Computed values

| Crystal | Space group | Theory | Remark | Formation energy referenced to the R-3m phases of Mn2Co4AlSn and Mn2Co4AlSi [meV/atom] |
|---|---|---|---|---|
| Mn4Co8Al2SnSi | C2/m | r2SCAN | doubtful: it includes the strain energy of another functional's geometry | 6.376 |